| Crystal | Symmetry | System | Theory | Result |
|---|---|---|---|---|
| Ge3 Si2 Sn3 | Pmm2 | +2% strain along [010], no Poisson relaxation | PET-OMAD-S (machine-learned potential) | energy relative to the unstrained cell 3.100 meV/atom; uniaxial stress, positive in tension 1.865 GPa |
| Cd2 Se3 Zn1 | I-4m2 | ε_biax = -3% in the (001) plane, all other strains zero | DFT (PBE) | hole mass (harmonic mean over directions) 0.174 m_e; energy relative to the unstrained cell 18.42 meV/atom; mean in-plane stress, positive in tension -3.550 GPa |